Computed values

| Crystal | Space group | Functional | net magnetic moment μ [μB/atom] |
|---|---|---|---|
| Li4Ag19GaBr24 | P3m1 | r2SCAN+D4 | 0.0 |